| Crystal | Space group | Case | Functional | Result |
|---|---|---|---|---|
| Hg6SeTe5 | P2 | Cl substitutional on Te (site 1 of 3), 1 in 10 | r2SCAN | lattice constant a 7.934 Å; lattice constant b 4.622 Å; lattice constant c 10.34 Å; mean distance from the doped site to its 4 nearest neighbours 3.237 Å; change in volume per atom -1.739 % |
| Hf2Ni2AlSb | I-42d | (100)-oriented surface, 10.5 Å film | r2SCAN+rVV10 | ionization potential 4.16 eV |